First-principles data

According to hybrid DFT (HSE06), DyTiSbO6 [P312] (remark: 4f moments left out) has a magnetization M of 0.00 μB per atom.